Calculated properties

r2SCAN+rVV10 and r2SCAN gives CuGaTeSe in Cc (remark: signs depend on the cell's orientation) a piezoelectric modulus d31 of 0.9 pC/N, a piezoelectric modulus d32 of -0.7 pC/N, a piezoelectric modulus d33 of 0.0 pC/N and a piezoelectric modulus d35 of -0.2 pC/N.
DFT (r2SCAN) predicts that LiAlSi2O6·H2O in P1 (remark: signs depend on the cell's orientation) has a piezoelectric modulus d21 of -0.2 pC/N, a piezoelectric modulus d22 of 0.3 pC/N, a piezoelectric modulus d23 of -0.1 pC/N, a piezoelectric modulus d24 of 1.5 pC/N, a piezoelectric modulus d25 of 1.2 pC/N and a piezoelectric modulus d26 of -1.1 pC/N.
r2SCAN+rVV10 and r2SCAN gives SrLaPSe in R3m, no. 160 (remark: signs depend on the cell's orientation) a piezoelectric modulus d15 of -4.3 pC/N, a piezoelectric modulus d22 of 0.9 pC/N, a piezoelectric modulus d31 of -0.5 pC/N and a piezoelectric modulus d33 of 0.8 pC/N.
DFT (r2SCAN) predicts that Cu3NbSe2S2 in Cmm2 (remark: signs depend on the cell's orientation) has a piezoelectric modulus d15 of 4.5 pC/N, a piezoelectric modulus d24 of -6.4 pC/N, a piezoelectric modulus d31 of 1.9 pC/N, a piezoelectric modulus d32 of -2.8 pC/N and a piezoelectric modulus d33 of 0.1 pC/N.
DFT (r2SCAN) predicts that GaSbO4 in I41md, no. 109 (remark: signs depend on the cell's orientation) has a piezoelectric modulus d15 of -0.1 pC/N, a piezoelectric modulus d31 of 0.0 pC/N and a piezoelectric modulus d33 of 0.3 pC/N.
r2SCAN+rVV10 and r2SCAN predicts that SrBi2Ta2O9 in Cmc21, no. 36 (remark: signs depend on the cell's orientation) has a piezoelectric modulus d15 of 46.9 pC/N, a piezoelectric modulus d24 of 1.9 pC/N, a piezoelectric modulus d31 of 0.9 pC/N, a piezoelectric modulus d32 of -0.3 pC/N and a piezoelectric modulus d33 of 4.0 pC/N.
In the lab, Bi12GeO20 (I23) shows a piezoelectric coefficient d14 of 37.6 pC/N (single crystal). DFT (r2SCAN) gives sillenite Bi12GeO20 (remark: signs depend on the cell's orientation) a piezoelectric modulus d14 of -42.8 pC/N.
r2SCAN+rVV10 and r2SCAN gives La3AsS6 in Cmc21, no. 36 (remark: signs depend on the cell's orientation) a piezoelectric modulus d15 of -3.7 pC/N, a piezoelectric modulus d24 of 0.1 pC/N, a piezoelectric modulus d31 of -1.7 pC/N, a piezoelectric modulus d32 of -3.3 pC/N and a piezoelectric modulus d33 of 12.0 pC/N.
DFT (r2SCAN) gives ZrTiSnO6 in P42nm, no. 102 (remark: signs depend on the cell's orientation) a piezoelectric modulus d15 of -2.0 pC/N, a piezoelectric modulus d31 of -1.4 pC/N and a piezoelectric modulus d33 of 0.4 pC/N.
DFT (r2SCAN) gives Li2CdGeS4 in Pmn21 (remark: signs depend on the cell's orientation) a piezoelectric modulus d15 of -10.0 pC/N, a piezoelectric modulus d24 of -9.0 pC/N, a piezoelectric modulus d31 of -1.9 pC/N, a piezoelectric modulus d32 of -5.4 pC/N and a piezoelectric modulus d33 of 6.5 pC/N.
r2SCAN+U and HSE06 gives Sr3LaMnCrO8 in Amm2, no. 38 (remark: signs depend on the cell's orientation) a piezoelectric modulus d15 of 2.7 pC/N, a piezoelectric modulus d24 of 2.2 pC/N, a piezoelectric modulus d31 of 0.7 pC/N, a piezoelectric modulus d32 of 0.4 pC/N and a piezoelectric modulus d33 of -1.7 pC/N.
DFT (r2SCAN) gives Bi2MgTiO6 in P1, no. 1 (remark: signs depend on the cell's orientation) a piezoelectric modulus d31 of -14.6 pC/N, a piezoelectric modulus d32 of -16.3 pC/N, a piezoelectric modulus d33 of 55.7 pC/N, a piezoelectric modulus d34 of -20.1 pC/N, a piezoelectric modulus d35 of 4.1 pC/N and a piezoelectric modulus d36 of 1.5 pC/N.
DFT (r2SCAN) gives IrSiS in P21 (remark: signs depend on the cell's orientation) a piezoelectric modulus d14 of -0.5 pC/N, a piezoelectric modulus d16 of -1.2 pC/N, a piezoelectric modulus d21 of -0.1 pC/N, a piezoelectric modulus d22 of -0.5 pC/N, a piezoelectric modulus d23 of 0.1 pC/N and a piezoelectric modulus d25 of 1.0 pC/N.